Computed values

Task: estimate the PET-OMat-S (machine-learned potential) result for the (100) surface of Zr-Au-Ag compound Zr6AuAg (I4/mmm) (4.5 Å thick film).
Answer: surface formation energy 1.36 J m⁻²

Task: estimate the SevenNet-0 (machine-learned potential) result for a neutral Sr vacancy in SrLaCuTe3 (P-1) (36-atom cell, from the pure elements).
Answer: defect formation energy 3.45 eV

Q: What does r²SCAN give for Sr substituting for La in La2FeZnO6 (R-3) (1 in 8)?
A: The M_tot per cell is 15 Bohr magnetons and the largest atomic spin magnetic moment is 3.288 Bohr magnetons.

Q: What does BEEF-vdW give for a neutral Zn-on-Nb antisite (site 2 of 5) in Nb14WZn (P4/mmm) (32-atom cell, from the pure elements) (remark: doubtful: it includes the strain energy of another functional's geometry)?
A: The defect formation energy is -0.06 eV.

Q: What does DFT-LDA give for the (101) surface of Ba-Mg compound Ba4Mg3 (I4/mmm) (12.5 Å thick film)?
A: The average DOS within approximately ±0.2 eV of the Fermi level is 0.937 states/eV per atom.

Task: estimate the GGA-PBEsol result for AsGa4In4P7 (Cm).
Answer: theoretical largest eigenvalue gap in the neighborhood of the Fermi level 0.579 eV and theoretical occupied-unoccupied gap 0.579 eV

Q: What does HISS give for the (110) surface of tin zirconium selenide (Sn2Zr3Se8) (C2/m) (20.0 Å thick film)?
A: The theoretical smallest valence-to-conduction band gap at the same k-point is 1.548 eV.

Q: What does GGA-PBEsol give for the Re_Ta defect in strontium scandium tantalum oxide (Sr2ScTaO6) (C2/m) (site fraction 1/4) (remark: doubtful: two programs disagree under PBEsol)?
A: The substitution energy is 5.47 eV.

Task: estimate the r²SCAN result for a neutral Y-on-Au antisite in YRhAu2 (I4/mmm) (36-atom cell).
Answer: mean radial displacement of the defect's first coordination shell (positive outward) 0.032 Å and largest displacement of a host atom 0.160 Å

Task: estimate the PET-OMat-S (machine-learned potential) result for the v_Ir (q = 0) defect in V-Ir compound V3Ir (Fm-3m) (in the vanadium-rich limit, using a cell of 32 atoms).
Answer: defect formation energy 2.71 eV

Q: What does HSEsol give for the (101) surface of Sr-La-Zn compound SrLa3Zn2 (P4/mmm) (10.9 Å thick film) (remark: doubtful: it includes the strain energy of another functional's geometry)?
A: The surface formation energy is 0.85 J m⁻².

Task: estimate the r²SCAN result for the Cu_Ru defect in FeSi-type GeRu (site fraction 1/16).
Answer: a 4.851 Å, mean dopant–neighbour distance over the 13 closest atoms 2.759 Å and volume change per atom -0.386 %

Task: estimate the HSE result for A15 SiW3.
Answer: K0 306 GPa

Task: estimate the AM05 result for cesium rubidium palladium hydride (CsRbPdH4) (I-4m2).
Answer: E_f -0.26 eV/atom

Task: estimate the PET-MAD-S 1.6 (machine-learned potential) result for the Y-Pt-In-Al compound Y2Pt4InAl (P-3m1) (remark: without LO-TO splitting).
Answer: ω_max(Γ) 248 cm⁻¹

Q: What does r2SCAN+D3(BJ)-ATM give for the (010) surface of calcium lanthanum tantalum oxide (Ca2LaTaO6) (C2/m) (5.9 Å thick film)?
A: The surface formation energy is 1.10 J m⁻².

Task: estimate the r2SCAN+SOC result for the (001) surface of MgIn8 (I4/mmm) (7.3 Å film).
Answer: theoretical VBM–CBM gap 0.00 eV

Task: estimate the GGA-PBEsol result for the Ba-Au-Zn-In compound BaAu2ZnIn (I-4m2).
Answer: E_f -0.50 eV/atom

Q: What does v2-sregTM give for a (010) film of Ba3SnCl2 (about 10 Å thick (on the ordered crystal's own axes), with Pb for the outermost Ba)?
A: The average DOS within approximately ±0.2 eV of the Fermi level is 0.302 states/eV per atom.

Q: What does vdW-DF2 give for hafnium titanium tin germanide (Hf5TiSn2Ge) (Amm2)?
A: The average DOS within approximately ±0.4 eV of the Fermi level is 0.607 states/eV per atom.

Q: What does r2SCAN+SOC give for the (010) surface of calcium silver germanide (CaAgGe2) (P21/m) (4.2 Å thick film) (remark: doubtful: it includes the strain energy of another functional's geometry)?
A: The surface formation energy is 0.85 J m⁻².

Q: What does r2SCAN+SOC give for the Sc_i (q = 0) defect in Sc-Ag compound ScAg8 (I4/mmm) (in the silver-rich limit, using a cell of 27 atoms) (remark: doubtful: it includes the strain energy of another functional's geometry)?
A: The defect formation energy is 4.41 eV.

Task: estimate the r2SCAN+SOC result for the In_Au defect (6-fold site) in nickel gold telluride (Ni3Au3Te8) (R-3m) (site fraction 1/6) (remark: doubtful: it includes the strain energy of another functional's geometry).
Answer: substitution energy -0.53 eV

Q: What does vdW-DF2 give for the (001) surface of VCr2Pt8 (Immm) (5.8 Å film) (remark: doubtful: it includes the strain energy of another functional's geometry)?
A: The surface formation energy is 1.30 J m⁻².